Calculations on FeGe₂ in I4/mcm, tetragonal with DFT-PBEsol yield a formation energy of -0.15 eV/atom.
With r2SCAN+U, we obtain for MnY₃O₆ in Ibca, orthorhombic a formation energy of -3.42 eV/atom.
With DFT-r2SCAN, we obtain for BeSrRb₂H₆ in P2₁, monoclinic a formation energy of -0.43 eV/atom.
Calculations on Ru₂Ba₃P₄ in C2/c, monoclinic with DFT-r2SCAN yield a formation energy of -1.13 eV/atom.
With r2SCAN+U, we obtain for NiLuO₃ in P2₁/c, monoclinic a formation energy of -2.48 eV/atom.
With r2SCAN+rVV10, we obtain for Ru₃Te₅ in Cm, monoclinic a formation energy of -0.34 eV/atom.
Calculations on TlPr2MnTe5 in Pbam with DFT-r2SCAN yield a formation energy of -1.14 eV/atom.
Calculations on Ir₂CoMn in P4/mmm, tetragonal with DFT-r2SCAN yield a formation energy of -0.16 eV/atom.
Calculations on GaNiSbS₄ in P3m1, trigonal with r2SCAN+rVV10 yield a formation energy of -0.51 eV/atom.
With DFT-r2SCAN, we obtain for MnCr₂Ge in P4/mmm, tetragonal a formation energy of -0.03 eV/atom.
Calculations on TiGe2O6 in Pbcn with r2SCAN+U yield a formation energy of -2.35 eV/atom.
Calculations on SnInBSe₅ in P1̄, triclinic with r2SCAN+rVV10 yield a formation energy of -0.29 eV/atom.
Calculations on HfP₂Se₆ in C2, monoclinic with r2SCAN+rVV10 yield a formation energy of -0.58 eV/atom.
Calculations on BiCdO2Br in I4mm with r2SCAN+rVV10 yield a formation energy of -1.27 eV/atom.
With DFT-r2SCAN, we obtain for AgSbSe in P2₁/c, monoclinic a formation energy of -0.10 eV/atom.
With r2SCAN+rVV10, we obtain for Co₂La₂S₅ in Pnma, orthorhombic a formation energy of -1.58 eV/atom.
With r2SCAN+U, we obtain for MnLaF₆ in C2/c, monoclinic a formation energy of -3.58 eV/atom.
Calculations on Bi₂NbSb in P1, triclinic with r2SCAN+rVV10 yield a formation energy of -0.09 eV/atom.
Calculations on Ni₂Y₂O₅ in Cmcm, orthorhombic with r2SCAN+U yield a formation energy of -2.60 eV/atom.
With DFT-r2SCAN, we obtain for Zr₃O₂ in Pmn2₁, orthorhombic a formation energy of -2.26 eV/atom.
Calculations on NiMn2O4 in P2/m with r2SCAN+U yield a formation energy of -1.74 eV/atom.
Calculations on FeCoSe₃ in C2/m, monoclinic with r2SCAN+rVV10 yield a formation energy of -0.30 eV/atom.
With DFT-r2SCAN, we obtain for Cu₂V₂La in I4/mmm, tetragonal a formation energy of 0.16 eV/atom.
With r2SCAN+rVV10, we obtain for TaHfPd₂Se₆ in C2/m, monoclinic a formation energy of -0.88 eV/atom.
Calculations on PbInTe in R-3m with optB86b-vdW yield a formation energy of -0.01 eV/atom.
With r2SCAN+U, we obtain for MnHgF₄ in I4₁md, tetragonal a formation energy of -2.26 eV/atom.
With DFT-r2SCAN, we obtain for PdTi₂BaAs₄ in P1̄, triclinic a formation energy of -0.93 eV/atom.
With DFT-r2SCAN, we obtain for Mg3Mn2Al3 in P4/mmm a formation energy of -0.12 eV/atom.
Calculations on Sn₃Sc₂Ba in C2/m, monoclinic with DFT-r2SCAN yield a formation energy of -0.57 eV/atom.
With DFT-r2SCAN, we obtain for RuCaGe₂ in P2₁/m, monoclinic (ISPIN = 1) a formation energy of -0.53 eV/atom.
With DFT-r2SCAN, we obtain for Ag₂SiO₅ in P2, monoclinic a formation energy of -1.15 eV/atom.
Calculations on InLiSi₂N₄ in Pc, monoclinic with DFT-HSE06 yield a formation energy of -0.91 eV/atom.